Calculated properties

crystal & system & method & remark & electronic free energy relative to AbA BaB stacking with 3×10¹³ holes per cm² [meV per unit cell] & electronic free energy relative to AbA BaB stacking with 1×10¹³ holes per cm² [meV per unit cell] & electronic free energy relative to AbA BaB stacking with 0.3×10¹³ holes per cm² [meV per unit cell] & electronic free energy relative to AbA BaB stacking with no carriers [meV per unit cell] & electronic free energy relative to AbA BaB stacking with 0.3×10¹³ electrons per cm² [meV per unit cell] & electronic free energy relative to AbA BaB stacking with 1×10¹³ electrons per cm² [meV per unit cell] \\
\hline
an antiparallel bilayer of WS2 on MoS2 midway between AbA BaB and AbA CbC stacking & sites lettered from the bottom, anions in capitals, strained to a common lattice, doped by two symmetric gates, carriers at 300 K, atoms held fixed & r²SCAN+rVV10 & not checked against measurements & 20.68 & 20.26 & 20.05 & 19.95 & 19.94 & 19.92 \\